Computed values

When Li4Ho3TmS8 (space group R-3m, no. 166) is calculated with r2SCAN shifted to the HSE06 gap, the refractive index at 589 nm (across c) is 2.48 and the refractive index at 589 nm (along c) is 2.36.